DFT results

* matlockite-type BaClF [P4/nmm]: r2SCAN, of the electrons alone, at long wavelengths index of refraction 1.678, birefringence 0.012; vs lab value: refractive index = 1.64 (tetragonal, single value)
* BiSb [R3m]: r2SCAN+D4 hyperbolic bandwidth 0.00 eV, CIE 1976 a,b chroma 3, L* value 90, a* value -2, b* -2, flat-surface solar absorptance 29 %
* Y2MgTe2 [P4/nmm]: GGA-PBEsol average volume per atom 26.6 Å³ per atom
* LiTl [Pm-3m]: r2SCAN with the coupling to phonons r2SCAN Sommerfeld coefficient 2.81 mJ/(mol K²)
* ScZr3Ni2 [Cmcm]: r²SCAN formation enthalpy -0.28 eV/atom
* NdSbTe [P4/nmm]: r2SCAN+rVV10 mass density 7.34 g/cc, decomposition energy (negative if stable) -112 meV/atom, DOS at the Fermi level 0.18 per eV per atom
* Tl17O7Br3 [P63/mmc]: r2SCAN+rVV10 average electron effective mass 0.33 m₀
* CsRb3AuSb [Cmcm], element: Cs: PBEsol, harmonic minimum PBEsol ω_opt at Γ (< 0 if imaginary) 17 cm-1, ω_max(Γ) (PBEsol, no NAC) 100 cm-1, lowest phonon frequency at cell-doubling q-points (PBEsol, negative if imaginary) -7 cm-1, ω_max (PBEsol phonons) 108 cm-1
* beta-AgI [P63mc]: r2SCAN+rVV10 formation enthalpy -0.24 eV/atom; vs lab value: formation enthalpy = -14.91 kcal/mol (iodargyrite, 298 K)
* delafossite CuScO2 [R-3m]: r²SCAN electronic part of the relative permittivity at the r²SCAN level 5.53
* CaNbB4 [P6/mmm]: r²SCAN mass density 4.67 g/cc, decomposition energy (negative if stable) 1 meV/atom, cohesive energy of the solid 6.14 eV/atom, DOS at the Fermi level 0.35 per eV per atom
* Na3TlF6 [R3]: HSE calculated min. direct gap 5.49 eV